First-principles data

Q: What does HSE06 give for Sr$_2$Mg$_2$ZnAg$_3$Si$_4$ in Cm, No. 8 (remark: doubtful: it includes the strain energy of another functional's geometry)?
A: The energy relative to the composition-weighted average of SrMgAg$_2$Si$_2$ and SrMgZn$_2$Si$_2$ in their P$\bar{3}$m1 forms is 3.997 meV per atom.